Calculated properties

Ta₁₀AlZn [C2/m, no. 12]
functional: DFT-r2SCAN
DOS within ~0.4 eV of EF: 0.931 states/eV per atom
E_mix (ref. Ta₅Al and Ta₅Zn, both Cmmm): -1.810 meV atom⁻¹

D011 NiAl₃, Pt substitutional on Ni, substituted fraction x = 1/8
functional: DFT-r2SCAN
unit-cell parameter a: 6.646 Å
b-axis lattice constant: 7.332 Å
unit-cell parameter c: 4.787 Å
average distance from the dopant site to its 9 nearest neighbors: 2.557 Å
volume change per atom: 1.824 %